{"formula": "amorphous In-Ga-Zn oxide (In:Ga:Zn = 1:4:1)", "case": "Ga atom (neighbours O at 1.82, 1.86, 1.89 and 1.94 Å; nearest metal In at 3.01 Å; 1.73 Å from the defect) at an O vacancy (charge +2; the missing O was bonded to 3 Ga; nearest metals Ga at 1.7 Å, Ga at 2.3 Å, Ga at 2.3 Å, Ga at 3.4 Å and Ga at 3.6 Å)", "xc": "LAK ΔSCF on r2SCAN geometries", "remark": "not checked against measurements; a learned potential made the glass; without the cell's charged background, about 0.2 eV higher per unit of positive charge", "Ga 2p XPS binding energy shift vs. the mean over Ga atoms in the defect-free film [eV]": 0.40}